DFT results

crystal	symmetry	method	shear modulus [GPa]	Young's modulus [GPa]
Ba3GeO4	Pnma	r2SCAN	31	80
HfS2Cl2	C2/m	r2SCAN+D4	14	36
CaCoN	P42/mmc	r2SCAN	59	151
Y3WO7	Cmcm	r2SCAN+U	69	183
KNiAsO4	R-3	r2SCAN+U	31	82
Ca3MgSe4	Pm-3m	r2SCAN+rVV10	38	94
RbCuO	I4/mmm	r2SCAN+U+rVV10	13	34
Sr14Nb6O29	P1	r2SCAN+rVV10	50	130